Crystal, Symmetry, Case, Method, Result
MnFeAu₄Ga₂, P4/mmm, -, HISS, magnetic moment per atom 1.0 Bohr magnetons per atom
CrAu₆In, P4/mmm, opposite spins on successive (110) layers, DFT (PBEsol), magnetic moment per atom 0.0 Bohr magnetons per atom
Mn₂Ga₃, P3̄m1, ε_biax = -3.6% in the (0001) plane, v2-sregTM, magnetic moment per atom 0.7 Bohr magnetons per atom
HfV₂C₂, Immm, -, RPA@r2SCAN, formation enthalpy -0.7 eV per atom